Simulation summary

At the harmonic transition-state theory on r²SCAN+rVV10//rev-vdW-DF2 level, the bond-breaking step (CH₃)₂NNH₂* → N(CH₃)₂* + NH₂* on Mo(110) with a pre-adsorbed (Cp) layer of 2.3 nm⁻² (in-plane cell area 1.75 nm²) (remark: the same calculation in rev-vdW-DF2 missed its lab check on clean surfaces' barriers; any barrier to entering the layer is left out; may be too fast, as any rise to the separated fragments isn't counted) shows a log10 of the reaction probability per collision from the gas (300 °C, if the layer doesn't block it) of 0.0.

At the harmonic transition-state theory on RPBE//rev-vdW-DF2 level, the reaction Ru(cod)(CO)3* → Ru(cod)(CO)2* + CO* on Ru(0001) precovered with 7.5 NH per nm² (1.59 nm² cell, cod: 1,5-cyclooctadiene) (remark: the layer has a lower arrangement that the search missed; may be too fast, as any rise to the separated fragments isn't counted) shows a log10 of the reaction probability per collision from the gas (300 °C, if the layer doesn't block it) of -9.7.

At the harmonic transition-state theory on RPBE//rev-vdW-DF2 level, the reaction (CH3)2NNH2* → CH3N(CH2)NH2* + H* on Ir(111) precovered with 7.8 Cl per nm² (1.03 nm² cell) (remark: the search may have missed a lower arrangement of the layer; any barrier to entering the layer is left out; may be too fast, as any rise to the separated fragments isn't counted) shows a log10 of the reaction probability per collision from the gas (300 °C, if the layer doesn't block it) of -20.0.